Simulation summary

formula  case  functional  remark  result
bare Mo(110)  C atom (bonded to 3 H and C; C-C 1.52 Å) of intact adsorbed Ru(EtCp)2, coverage 0.89 per nm²  RPBE ΔSCF on r²SCAN+rVV10 geometries  not checked against measurements; partly dissociated, with a bond stretched by over 18%  core-level C 1s binding-energy shift (relative to C bonded to 3 H and C in gaseous Ru(EtCp)2, after adding the adsorbate-free surface's work function) -0.84 eV
β-Si3N4(0001) termination carrying 6.0 NH2 + 6.0 NH per nm²  C atom (in C9H24HfN3; bonded to 3 H and N; C-N 1.46 Å; one of 2 alike) of the adsorbed product of the step N-H* + Hf(NEtMe)4 → N-Hf(NEtMe)3* + HNEtMe, surface concentration Γ = 0.67 nm⁻²  r²SCAN ΔSCF on r²SCAN+rVV10 geometries  not checked against measurements; the product may have lower forms  core-level C 1s binding-energy shift (relative to C bonded to 3 H and N in gaseous Hf(NEtMe)4, a mean over 4 such atoms) -1.63 eV; initial-state part of the C 1s shift (relative to C bonded to 3 H and N in gaseous Hf(NEtMe)4, a mean over 4 such atoms) -0.88 eV; final-state (screening) part of the C 1s shift (relative to C bonded to 3 H and N in gaseous Hf(NEtMe)4, a mean over 4 such atoms) -0.75 eV
a-SiO2 with 2.1 OSiMe3/nm² and 2.1 OH/nm²  C atom (in C11H20O2; bonded to H and 2 C) of reacted 2,2,6,6-tetramethyl-3,5-heptanedione (enol) (turned into C12H23O2 (with CH3 from the slab, on Si)), surface concentration Γ = 0.69 nm⁻²  PBEsol ΔSCF on r²SCAN+rVV10 geometries  not checked against measurements; one small patch, and a learned potential made the glass; the surface is metastable, as it has a lower form; other products may be lower  core-level C 1s binding-energy shift (relative to C bonded to H and 2 C in gaseous Hthd) -1.35 eV
amorphous HfO2 with 6.7 F per nm²  C atom (bonded to 3 H and Ga, and to Hf of the surface) of intact adsorbed GaMe3, coverage 0.84 per nm²  HSE06 ΔSCF on r²SCAN+rVV10 geometries  not checked against measurements; one small patch, and a learned potential made the glass; the surface is metastable, as it has a lower form  core-level C 1s binding-energy shift (relative to C bonded to 3 H and Ga in gaseous GaMe3) -0.16 eV
clean Ir(111) surface  C atom (bonded to H, 2 C and Co; C-C 1.40 to 1.44 Å, C-Co 2.15 Å; one of 4 alike) of intact adsorbed CoCp2, surface concentration Γ = 0.98 nm⁻²  PBEsol ΔSCF on r²SCAN+rVV10 geometries  not checked against measurements; partly dissociated, with a bond stretched by over 18%; may be in another magnetic state  core-level C 1s binding-energy shift (relative to C bonded to 4 H in gaseous CH4, after adding the adsorbate-free surface's work function) -0.99 eV
4H-SiC with a nitrided SiO2 dielectric on its polar faces  C atom (bonded to 1 H at 1.11 Å and 3 Si at 1.84 to 1.88 Å; bonded to the added H; 1.1 Å into the 4H-SiC from the interface at the C face (000-1) of 4H-SiC) at interstitial H (charge -1; 2.1 Å into the 4H-SiC from the interface at the C face (000-1) of 4H-SiC) in a stack  HSE06 ΔSCF  atoms' shifts narrowly missed their lab check; one small model of the interface  core-level C 1s binding-energy shift (relative to the same atom without the defect) -2.85 eV
hydroxylated α-Al2O3(0001), with 15.3 bridging OH per nm²  C atom (in C8H17Cu2N2; bonded to 3 H and C; C-C 1.53 Å; one of 4 alike) of the adsorbed product of the step O-H* + [Cu(iPr-amd)]2 → O-Cu2(iPr-amd)* + HiPr-amd (iPr-amd = N,N'-diisopropylacetamidinato), coverage 0.73 per nm²  PBEsol ΔSCF on r²SCAN+rVV10 geometries  not checked against measurements; the product may have lower forms  core-level C 1s binding-energy shift (relative to C bonded to 3 H and C in gaseous [Cu(iPr-amd)]2, C-C 1.53 Å) -0.68 eV
bare Ru(0001)  C atom (bonded to H and 2 C, and to Ru of the surface; one of 4 alike) of intact adsorbed HfCp2Cl2, coverage 0.99 per nm²  r²SCAN ΔSCF on r²SCAN+rVV10 geometries  not checked against measurements; partly dissociated, with a bond stretched by over 18%  core-level C 1s binding-energy shift (relative to C bonded to H, 2 C and Hf in gaseous HfCp2Cl2, after adding the adsorbate-free surface's work function) -1.31 eV; initial-state part of the C 1s shift (relative to C bonded to H, 2 C and Hf in gaseous HfCp2Cl2, after adding the adsorbate-free surface's work function) 1.21 eV; final-state (screening) part of the C 1s shift (relative to C bonded to H, 2 C and Hf in gaseous HfCp2Cl2, after adding the adsorbate-free surface's work function) -2.52 eV